| formula | space group | theory | remark | E_f [eV/atom] |
|---|---|---|---|---|
| RbNbCl6 | R-3m, rhombohedral | LDA | doubtful: it includes the strain energy of another functional's geometry | -1.7 |